First-principles data

With r²SCAN+rVV10, we obtain for TiRbTe₂ [#15] a mean Bader atomic volume of rubidium of 31.3 Å3, a mean Bader atomic volume of titanium of 13.6 Å3 and a mean Bader atomic volume of tellurium of 53.5 Å3. Calculations on GaTe [#12] with r²SCAN+rVV10 yield a mean Bader atomic volume of gallium of 20.7 Å3 and a mean Bader atomic volume of tellurium of 43.6 Å3. With r²SCAN+rVV10, we obtain for C₁₃H₁₃Cl₃CuN₄O₂ [#2] a mean Bader atomic volume of copper of 11.6 Å3, a mean Bader atomic volume of carbon of 9.6 Å3, a mean Bader atomic volume of oxygen of 18.9 Å3, a mean Bader atomic volume of nitrogen of 13.0 Å3, a mean Bader atomic volume of hydrogen of 4.1 Å3 and a mean Bader atomic volume of chlorine of 30.6 Å3. Calculations on LaRh2GaAs [P4/nmm] with r2SCAN meta-GGA yield a mean Bader atomic volume of lanthanum of 20.6 Å3, a mean Bader atomic volume of rhodium of 19.5 Å3, a mean Bader atomic volume of gallium of 15.1 Å3 and a mean Bader atomic volume of arsenic of 17.9 Å3.